Simulation summary

When the (100) face of PtCuAl<sub>4</sub> in No. 97 (6.1 Å thick) is calculated with DFT-PBE, the surface energy γ is 1.31 J/m^2.
When the (010) face of AgCuO<sub>2</sub> in No. 12 (5.7 Å thick) is calculated with SevenNet-l3i5 (machine-learned potential), the surface energy γ is 1.20 J/m^2.
We ran DFT-PBEsol on the (001) face of RuIn<sub>3</sub> in No. 136 (3.6 Å thick) and found that its surface energy γ is 1.39 J/m^2.
When the (110) face of RbKBrI in No. 123 (3.5 Å thick) is calculated with PBE+D3(BJ), the surface energy γ is 0.18 J/m^2.
When the (001) face of CoNiGeSi in No. 4 (13.6 Å thick) is calculated with DFT-PBEsol, the surface energy γ is 1.23 J/m^2.
When the (010) face of Ti<sub>2</sub>GaSi in No. 26 (10.2 Å thick) is calculated with SevenNet-l3i5 (machine-learned potential), the surface energy γ is 1.90 J/m^2.
We ran PET-OMat-S (machine-learned potential) on the (110) face of Ni<sub>2</sub>ZnCu in No. 225 (8.0 Å thick) and found that its surface energy γ is 1.67 J/m^2.
We ran DFT-PBEsol on the (100) surface of YCo2Ge2 in I4/mmm (7.8 Å film) and found that its surface energy γ is 2.00 J/m^2.
We ran DFT (LDA) on the (101) surface of LaRu2P2 in I4/mmm (3.8 Å film) (remark: doubtful: it includes the strain energy of another functional's geometry) and found that its surface energy γ is 1.93 J/m^2.
We ran DFT-r2SCAN on the (100) face of WMoGe<sub>2</sub>Si<sub>2</sub> in No. 65 (7.0 Å thick) (remark: doubtful: it includes the strain energy of another functional's geometry) and found that its surface energy γ is 2.03 J/m^2.
We ran DFT-PBEsol on the (100) face of SnBi in No. 119 (9.3 Å thick) and found that its surface energy γ is 0.40 J/m^2.
We ran DFT-r2SCAN on the (11-20) face of WC-type VC (9.8 Å thick) (remark: doubtful: it includes the strain energy of another functional's geometry) and found that its surface energy γ is 2.89 J/m^2. As measured, VC (Fm-3m) has a mean surface energy of 1.35 J/m².
We ran DFT-PBEsol on the (010) face of Ga<sub>2</sub>AlPAs<sub>2</sub> in No. 44 (17.8 Å thick) and found that its surface energy γ is 0.68 J/m^2.
When the (10-10) face of ZrTi<sub>2</sub> in No. 191 (12.1 Å thick) is calculated with PET-OMat-S (machine-learned potential), the surface energy γ is 1.96 J/m^2.
We ran DFT-PBE on the (001) face of B1 HfC (9.2 Å thick) (remark: doubtful: it includes the strain energy of another functional's geometry) and found that its surface energy γ is 1.75 J/m^2. Experiment gives HfC (phase not stated) a mean surface energy of 2.13 J/m² (1723 K, multiphase equilibrium).
When the (001) face of MoSi2-type Hf<sub>2</sub>Cu in No. 139 (11.2 Å thick) is calculated with DFT-PBE, the surface energy γ is 2.59 J/m^2.
When the (110) face of thortveitite-type Cd<sub>2</sub>As<sub>2</sub>O<sub>7</sub> (5.6 Å thick) is calculated with MACE-MPA-0 (machine-learned potential), the surface energy γ is 0.45 J/m^2.
We ran DFT-PBEsol on the (0001) face of Na3As-type Na<sub>3</sub>Sb (18.9 Å thick) and found that its surface energy γ is 0.28 J/m^2.
When the (100) face of Sn<sub>7</sub>S<sub>2</sub>Se<sub>5</sub> in No. 12 (8.4 Å thick) is calculated with SevenNet-l3i5 (machine-learned potential), the surface energy γ is 0.22 J/m^2.
When the (010) face of orthorhombic CV<sub>2</sub> (5.7 Å thick) is calculated with PET-OMAD-S (machine-learned potential), the surface energy γ is 3.48 J/m^2.
When the (100) surface of InGa2As3 in I-4m2 (10.4 Å film) is calculated with PET-OMAD-S (machine-learned potential), the surface energy γ is 0.59 J/m^2.
When the (110) face of Nowotny–Juza LiMgAs (8.8 Å thick) is calculated with PET-OMat-S (machine-learned potential), the surface energy γ is 0.63 J/m^2.
When the (010) surface of wolframite-type ScTaO4 in P2/c (5.7 Å film) is calculated with DFT-PBEsol, the surface energy γ is 0.92 J/m^2.
We ran MACE-MPA-0 (machine-learned potential) on the (010) face of PtPdGeSi in No. 26 (6.1 Å thick) and found that its surface energy γ is 1.41 J/m^2.
When the (100) face of ordered Sc<sub>0.5</sub>In<sub>0.5</sub>N in No. 12 (4.8 Å thick) is calculated with PET-MAD-S 1.6+D3(BJ) (machine-learned potential), the surface energy γ is 2.70 J/m^2.
When the (001) face of Mo (7.9 Å thick) is calculated with spline MEAM (force field), the surface energy γ is 2.89 J/m^2. As measured, Mo (Im-3m) has a mean surface energy of 1.96 J/m² (solid-vapor, at the melting point).
We ran DFT (LDA) on the (001) face of KSbSe<sub>2</sub> in No. 13 (6.3 Å thick) (remark: doubtful: it includes the strain energy of another functional's geometry) and found that its surface energy γ is 0.20 J/m^2.
We ran DFT (LDA) on the (11-20) face of InGaBAs<sub>3</sub> in No. 156 (3.9 Å thick) (remark: doubtful: it includes the strain energy of another functional's geometry) and found that its surface energy γ is 0.45 J/m^2.
When the (010) face of Ti<sub>3</sub>NbCN<sub>3</sub> in No. 8 (7.5 Å thick) is calculated with MACE-MPA-0 (machine-learned potential), the surface energy γ is 2.63 J/m^2.
We ran DFT-r2SCAN on the (001) face of C49-TiSi<sub>2</sub> (7.1 Å thick) (remark: doubtful: it includes the strain energy of another functional's geometry) and found that its surface energy γ is 1.70 J/m^2.
When the (11-20) face of TiWN<sub>2</sub> in No. 187 (5.7 Å thick) is calculated with DFT-PBEsol, the surface energy γ is 3.18 J/m^2.
When the (11-20) face of greenockite (CdS) (8.3 Å thick) is calculated with DFT-PBE (remark: doubtful: it includes the strain energy of another functional's geometry), the surface energy γ is 0.40 J/m^2.